Simulation summary

CaPb2Br6, neutral point defect Pb_Br (next to 3 Pb) in a sheet, 27-atom host supercell by r2SCAN+rVV10 (remark: doubtful) => IP 5.48 eV
(110) FeF2 surface (No. 12), 3.7 Å thick layer by HISS (remark: not the ground state; doubtful: this k-mesh is coarse for a metal) => IP 6.12 eV
NaCa3Bi2H (Immm), (100) surface, 9.2 Å film by HISS+SOC => IP 2.90 eV
NaAgIn2Te4 (I-42m), (100) surface, 9.6 Å film by DFT-r2SCAN => IP 4.90 eV
(11-20) RuTlF6 surface (No. 166), 3.9 Å thick layer by r2SCAN+SOC => IP 8.09 eV
(001) Ba2Si surface (No. 62), 19.9 Å thick layer by DFT-HSE06 => IP 2.04 eV
(100) Rb2MgCl2Br2 surface (No. 139), 7.5 Å thick layer by HSEsol => IP 6.41 eV
(010) Na2HOBr surface (No. 11), 3.7 Å thick layer by HLE16 => IP 7.06 eV
(100) In3Al2Sb5 surface (No. 44), 6.8 Å thick layer by HSEsol => IP 5.14 eV
WSTe, two-dimensional structure by HISS => IP 5.45 eV
(001) ZrSi2O6 surface (No. 15), 10.2 Å thick layer by DFT-HSE06 => IP 7.72 eV
MnRhCl6 (No. 5), two-dimensional structure, 2L by DFT (LDA) => IP 6.34 eV
In3AlN3P (Cm), (010) surface, 7.1 Å film by HSEsol => IP 4.57 eV
(110) Pb2HgO2Cl2 surface (No. 12), 3.7 Å thick layer by DFT (LDA) => IP 5.75 eV
(11-20) YAgS2 surface (No. 156), 6.0 Å thick layer by DFT-HSE06 => IP 5.63 eV
Sb2Se2S, sheet by DFT (LDA) (remark: doubtful) => IP 5.56 eV